DFT results

We ran G0W0 from r2SCAN, with spin-orbit coupling where it matters, at 300 K on bixbyite In2O3 (space group No. 206) and found that its m*_DOS (electrons, G0W0) is 0.20 m₀.